## CsGdMo₂O₈ (P2/c)
r²SCAN results
remark: without LO-TO splitting
highest Γ-point phonon frequency: 969 cm⁻¹